1. inverse Heusler Fe$_2$CoGa: MS-PBEl reflectance at 589 nm 61.43 %, refractive index at 589 nm 3.008, k at 589 nm 3.890, refractive index at 193 nm 1.717, k at 193 nm 1.589